DFT results

DFT (PBEsol) gives Sn3Ge3Si6N16 (P1) an electron band mass of 0.34 m₀.